{"compound": "CaVAs2O8", "space_group": "C2/m", "system": "(100) surface, 4.0 Å film", "method": "r2SCAN", "ionization potential (IP) [eV]": 6.3}
{"compound": "ordered Cd₀.₃₇₅Hg₀.₁₂₅Zn₀.₅S", "space_group": "Pm", "system": "Al-on-Cd substitution (site 3 of 3), sublattice concentration 1/6", "method": "r2SCAN", "a [Å]": 6.901, "cell length b [Å]": 3.944, "lattice constant c [Å]": 13.24, "mean distance between the dopant and its 4 nearest neighbours [Å]": 2.272, "atomic volume change ΔΩ/Ω0 [%]": -0.809}
{"compound": "PdCuAl2", "space_group": "Fm-3m", "system": "(110) surface, 8.5 Å film", "method": "MACE-MPA-0 (machine-learned potential)", "surface formation energy [J/m^2]": 1.0}
{"compound": "Y2BiSbO8", "space_group": "Cmmm", "system": "(010) surface, 10.8 Å film", "method": "LDA", "remark": "doubtful: it includes the strain energy of another functional's geometry", "surface formation energy [J/m^2]": 0.9}
{"compound": "Au2Al", "system": "(110) film, about 8 Å thick, with Ga for the outermost Al", "method": "HSE06", "remark": "doubtful", "average DOS within approximately ±0.2 eV of the Fermi level [states/eV per atom]": 0.304}
{"compound": "Sn₅Ge₂Si₅", "space_group": "P1", "system": "neutral Ge-on-Sn antisite defect (site 2 of 5), 24-atom host supercell, chemical potentials taken from the elemental phases", "method": "vdW-DF3-opt1", "remark": "doubtful: it includes the strain energy of another functional's geometry", "E_f [eV]": -0.1}
{"compound": "SrPO₃F", "space_group": "P2₁/c", "method": "HSE06", "minimum interatomic distance [Å]": 1.503}
{"compound": "(001) PtBiS surface", "space_group": "P2₁3", "system": "t_film = 6.3 Å", "method": "PBEsol", "conduction band minimum below the vacuum level [eV]": 4.4}
{"compound": "YSc₃Te₈", "space_group": "C2", "method": "r2SCAN", "mean Sc–neighbor distance (8 nearest neighbors) [Å]": 3.091, "mean Y–neighbor distance (8 nearest neighbors) [Å]": 3.159}
{"compound": "Ba2AuSi", "space_group": "R3m", "system": "(11-20) surface, 8.9 Å film", "method": "r2SCAN+SOC", "WF [eV]": 2.4}
{"compound": "ordered Sr₀.₅Ca₀.₅UO₄", "space_group": "P2/m", "system": "neutral O vacancy (site 3 of 4), 24-atom host supercell", "method": "optPBE-vdW", "cell spin magnetic moment [μB]": 2, "largest atomic spin magnetic moment [μB]": 0.837}
{"compound": "Li₂SiSe₂S", "space_group": "Cmc2₁", "method": "r2SCAN", "formation energy per atom [eV/atom]": -1.1}
{"compound": "(010) FeCo₃Pt surface", "space_group": "P2₁/m", "system": "t_film = 3.6 Å", "method": "EV93", "WF [eV]": 4.0}
{"compound": "(110) half-Heusler YbPtSb surface", "system": "t_film = 11.5 Å", "method": "r2SCAN", "WF [eV]": 3.6}
{"compound": "ordered Ga₀.₈₇₅Al₀.₁₂₅As₀.₈₇₅Sb₀.₁₂₅", "space_group": "R3m", "system": "neutral Sb-on-As antisite defect (site 3 of 7), 48-atom host supercell", "method": "r2SCAN+rVV10", "calculated energy gap between occupied and unoccupied states [eV]": 0.139}
{"compound": "(110) Al₂SbBi surface", "space_group": "I4̄2d", "system": "t_film = 17.7 Å", "method": "r2SCAN", "surface formation energy [J/m^2]": 0.6}